First-principles data

When O vacancy near the amorphous SiO₂/amorphous InGaZnO₄ interface (2.2 Å deep in the a-InGaZnO₄ layer measured from interface 2, bonded to 1 Ga and 2 Zn) is calculated with HSE06 (remark: one site in one model; shallow levels aren't counted; the defect moves or rebonds away from this site; a lower structure may be missing), the stable charge state q for any E_F in the a-InGaZnO₄ gap is 2 e.